Computed values

Compound; Space group; Method; Energy separation ΔE to the next valence band [eV]
rhombohedral Ba₃LuYS₆; No. 167; r2SCAN+rVV10; 0.00
monoclinic Sr₃Ce₂ZrP₆; No. 12; r2SCAN+rVV10; 0.00
triclinic C₁₉H₁₁NO₃; No. 2; r2SCAN+rVV10; 0.22
Ca5BC4Cl3; Cmcm; DFT (r2SCAN); 0.00
orthorhombic Li₂Ga₂GeS₆; No. 43; DFT (r2SCAN); 0.00
orthorhombic perovskite MgTiO3; Pnma; DFT (r2SCAN); 0.13
monoclinic Cs₅PaS₅; No. 5; r2SCAN+rVV10; 0.26
triclinic MgCd₃(SeO₃)₄; No. 2; DFT (r2SCAN); 0.00
monoclinic C₁₇H₁₇ClIN₃O; No. 9; r2SCAN+rVV10; 0.00
monoclinic ScO₂; No. 12; DFT (r2SCAN); 0.00
rhombohedral Ba₃PrRhO₆; No. 167; DFT (r2SCAN); 0.00
Cs2(N3)I; P4/mbm; r2SCAN+rVV10; 0.00